{"compound": "dangling bond on a Ge atom bound to three Si atoms in the vicinity of the unstrained Si₀.₇₅Ge₀.₂₅(001)–SiO₂ interface", "system": "0.5 Å into the Si0.75Ge0.25 from interface 2, total charge 0, reaction: Ge• + H2O → Ge-OH + H", "method": "HSE06 + transition-state theory with a kT/h prefactor", "remark": "one path at one site in one model; the released atom ends up bonded, not free; the products have a lower arrangement; not checked against measurements", "log10 of the zero-point-corrected reverse rate per second (at 125 °C)": 6.9, "log10 of the zero-point-corrected reverse rate per second (at 400 °C)": 9.6}
{"compound": "regular Ge-Ge bond near the Ge(001)/GeO₂ interface (nitrided GeO₂)", "system": "1.1 Å into the Ge from interface 2, total charge 0, reaction: among the atoms of Ge-Ge + NH3, a step that breaks Ge-N, Ge-Ge and N-H and forms Ge-H, Ge-H, Ge-O and Ge-N", "method": "r2SCAN + transition-state theory with a kT/h prefactor", "remark": "one path at one site in one model; a more direct path may be much lower; an end point may not be fully relaxed; more than one step, with one saddle converged; not checked against measurements", "log10 of the zero-point-corrected reverse rate per second (at 125 °C)": 1.7, "log10 of the zero-point-corrected reverse rate per second (at 400 °C)": 6.5}
{"compound": "O vacancy near the interface of Al₂O₃ on cation-terminated In₀.₅Ga₀.₅As(001)", "system": "0.0 Å into the amorphous Al2O3 from interface 2, the lower cation-terminated (001) face of In0.5Ga0.5As against Al2O3, total charge +1, reaction: H in the O vacancy → the vacancy + H on a nearby anion", "method": "HSE06 + transition-state theory with a kT/h prefactor", "remark": "one path at one site in one model; the products have a lower arrangement; not checked against measurements", "log10 of the zero-point-corrected reverse rate per second (at 125 °C)": 5.3, "log10 of the zero-point-corrected reverse rate per second (at 400 °C)": 8.7}
{"compound": "gallium dangling bond back-bonded to three arsenic atoms near the interface of HfO₂ with the (110) surface of GaAs", "system": "1.0 Å into the GaAs from interface 1, the upper (110) face of GaAs against HfO2, total charge 0, reaction: Ga• + H2O → Ga-OH + H", "method": "LC-ωPBE + transition-state theory with a kT/h prefactor", "remark": "one path at one site in one model; the released atom ends up bonded, not free; may include a change elsewhere in the stack; not checked against measurements", "log10 of the zero-point-corrected reverse rate per second (at 125 °C)": 0.1, "log10 of the zero-point-corrected reverse rate per second (at 400 °C)": 5.5}
{"compound": "V_O near an interface of HfO₂/SiO₂/Si(110)", "system": "0.4 Å into the amorphous SiO2 from interface 3, the second interface of SiO2 with HfO2, total charge 0, reaction: Si-Si + H2 → Si-H + H-Si", "method": "r2SCAN + transition-state theory with a kT/h prefactor", "remark": "one path at one site in one model; not checked against measurements", "log10 of the zero-point-corrected reverse rate per second (at 125 °C)": -16.0, "log10 of the zero-point-corrected reverse rate per second (at 400 °C)": -4.0}
{"compound": "Ga dangling bond back-bonded to three N atoms near the interface of Si₃N₄ on the polar faces of Al₀.₂₅Ga₀.₇₅N", "system": "0.6 Å into the Al0.25Ga0.75N from interface 1, the metal face, (0001), of Al0.25Ga0.75N against Si3N4, total charge 0, reaction: Ga-H → bare Ga + H on a nearby anion", "method": "HISS + transition-state theory with a kT/h prefactor", "remark": "one path at one site in one model; a route with other bond changes is lower; the products have a lower arrangement; not checked against measurements", "log10 of the zero-point-corrected reverse rate per second (at 125 °C)": 2.7, "log10 of the zero-point-corrected reverse rate per second (at 400 °C)": 7.1}
{"compound": "Si dangling bond back-bonded to two O and one Ge near the SiO₂/Ge(001) interface", "system": "1.1 Å into the amorphous SiO2 from interface 2, total charge 0, reaction: Si• + HCl → Si-Cl + H", "method": "LC-ωPBE + transition-state theory with a kT/h prefactor", "remark": "one path at one site in one model; the products have a lower arrangement; not checked against measurements", "log10 of the zero-point-corrected reverse rate per second (at 125 °C)": 8.6, "log10 of the zero-point-corrected reverse rate per second (at 400 °C)": 10.6}
{"compound": "Ge dangling bond with mixed back-bonding (two Si, one Ge) near SiO₂-covered relaxed Si₀.₂₅Ge₀.₇₅(001)", "system": "1.4 Å into the Si0.25Ge0.75 from interface 1, total charge +1, reaction: Ge-H → bare Ge + H in a nearby bond", "method": "HSE06 + transition-state theory with a kT/h prefactor", "remark": "one path at one site in one model; this method missed its lab check", "log10 of the zero-point-corrected reverse rate per second (at 125 °C)": 6.6, "log10 of the zero-point-corrected reverse rate per second (at 400 °C)": 9.4}
{"compound": "V_O near the Al₂O₃/Si(001) interface", "system": "0.5 Å into the amorphous Al2O3 from interface 2, the lower (001) face of Si against Al2O3, total charge +1, reaction: H in the O vacancy → the vacancy + H on a nearby anion", "method": "r2SCAN + transition-state theory with a kT/h prefactor", "remark": "one path at one site in one model; the products have a lower arrangement; not checked against measurements", "log10 of the zero-point-corrected reverse rate per second (at 125 °C)": -5.4, "log10 of the zero-point-corrected reverse rate per second (at 400 °C)": 2.3}
{"compound": "an O vacancy near the interface of amorphous SiO2 on monolayer MoS2", "system": "4.5 Å into the amorphous SiO2 from interface 1, total charge 0, reaction: Si-Si + a free H atom → Si• + H-Si, or a bridge of H", "method": "LC-ωPBE + transition-state theory with a kT/h prefactor", "remark": "one path at one site in one model; may include a change elsewhere in the stack; not checked against measurements", "log10 of the zero-point-corrected reverse rate per second (at 125 °C)": 5.1, "log10 of the zero-point-corrected reverse rate per second (at 400 °C)": 8.5}
{"compound": "single oxygen vacancy near the interface between (100)-oriented orthorhombic HfO₂ and the amorphous SiO₂ beneath it", "system": "5.0 Å into the amorphous SiO2 from interface 1, total charge 0, reaction: Si-Si + a free H atom → Si• + H-Si, or a bridge of H", "method": "r2SCAN + transition-state theory with a kT/h prefactor", "remark": "one path at one site in one model; an end point may not be fully relaxed; may include a change elsewhere in the stack; not checked against measurements", "log10 of the zero-point-corrected reverse rate per second (at 125 °C)": -2.7, "log10 of the zero-point-corrected reverse rate per second (at 400 °C)": 3.9}
{"compound": "a Ge dangling bond (backed by two Si and one Ge) near the interface of SiO2 on relaxed Si0.5Ge0.5(001)", "system": "0.5 Å into the Si0.5Ge0.5 from interface 2, total charge +1, reaction: Ge-H → bare Ge + H in a nearby bond", "method": "HISS + transition-state theory with a kT/h prefactor", "remark": "one path at one site in one model; the products have a lower arrangement; the same calculation in HSE06 missed its lab check", "log10 of the zero-point-corrected reverse rate per second (at 125 °C)": 5.3, "log10 of the zero-point-corrected reverse rate per second (at 400 °C)": 8.7}